Computed values

Calculations on WTa2CuS6 in Cc, No. 9 with PBE yield a net magnetization of 0.0 μB per atom.